## Mg3Se4V in P-43m
GGA-PBEsol results
density: 3.279 g/cm³
mean distance to the nearest neighbour: 2.551 Å
lattice constant a: 6.061 Å
mean distance from the Mg site to its 4 nearest neighbours: 2.593 Å

## AgIn3Ni2 in Cmmm
optB88-vdW results
formation energy: -0.1 eV per atom

## CaH2S2 in P-3m1
HSE06+D3(BJ) results
calculated smallest direct gap: 5.042 eV

## SiO2 in Pnma
DD-PBE0 results
calculated band gap: 9.8 eV
experiment: SiO2 (phase not stated): band gap = 9.0 eV (300 K)